## monoclinic aluminum orthoniobate (space group C2/m), -1% biaxial strain in the (001) plane
DFT (PBEsol) results
frequency of the lowest Γ-point optical mode (negative values denote imaginary frequencies): 125.2 cm⁻¹
average ε_∞: 4.181
direction-averaged n(0): 2.045

## rhombohedral InFeB₂O₆ (space group R3̄)
DFT (r2SCAN) results
remark: not the ground state
total magnetic moment per atom: 0.5 μB per atom

## trigonal MgCd₂Zn₃S₆ (space group P3m1)
DFT (PBEsol) results
electron band mass: 0.16 m₀

## tetragonal CaCu₂SiTe₄ (space group I4̄2m)
HSEsol results
remark: doubtful: the cell is unstable against strain in DFT
K_0: 47 GPa